a single Zn adatom at a close-packed step of Nb(110) by GGA-PBEsol => E(step foot) − E(terrace) -0.634 eV